beta-Si3N4, B_{Si}–V_{N} pair, on the N site with 3 Si neighbours at a mean 1.73 Å, net spin 0 μB at charge +2 and 1 μB at charge +1
functional: HISS
remark: one charge is never the lowest (negative U); such values missed their lab check
vertical emission energy for recombination of a conduction band electron with the defect in charge state +2: 2.21 eV
optical ionization energy (vertical) for electron detrapping from charge +1: 6.55 eV
photon energy of vertical emission on hole capture at charge +1, if radiative: 0.08 eV
E_abs for hole photoemission to the valence band from q = +2 (vertical): 4.41 eV

Si, Au_{Si}–Ge_{Si} pair, net spin 3 μB at charge 0 and 2 μB at charge -1, in a metastable form at charge -1
functional: r2SCAN meta-GGA
remark: the spin is unsure; the pair isn't bound at some charges; such energies were too low in their lab check
vertical emission energy for recombination of a conduction band electron with the defect in charge state 0: 0.14 eV
optical ionization energy (vertical) for electron detrapping from charge -1: 0.34 eV
photon energy of vertical emission on hole capture at charge -1, if radiative: 0.43 eV
E_abs for hole photoemission to the valence band from q = 0 (vertical): 0.63 eV

zinc-blende GaAs (F-43m), interstitial As, net spin 1 μB at charge 0 and 0 μB at charge -1, in a metastable form at charge 0
functional: DD-r2SCAN
remark: such values missed their lab check
vertical emission energy for recombination of a conduction band electron with the defect in charge state 0: 0.11 eV
optical ionization energy (vertical) for electron detrapping from charge -1: 0.71 eV
photon energy of vertical emission on hole capture at charge -1, if radiative: 0.64 eV
E_abs for hole photoemission to the valence band from q = 0 (vertical): 1.24 eV

GaN, As_{N}–N_{i} pair, net spin 1 μB at charge +2 and 0 μB at charge +1
functional: r2SCAN meta-GGA
remark: it has rearranged away from the named sites; one charge is never the lowest (negative U); the pair isn't bound at some charges; such energies were too low in their lab check
vertical emission energy for recombination of a conduction band electron with the defect in charge state +2: 1.08 eV
optical ionization energy (vertical) for electron detrapping from charge +1: 2.24 eV
photon energy of vertical emission on hole capture at charge +1, if radiative: 0.12 eV
E_abs for hole photoemission to the valence band from q = +2 (vertical): 1.28 eV